DFT results

With r²SCAN+D3(BJ), we obtain for TiNbIn2 in P4/mmm an E_form of -0.2 eV per atom.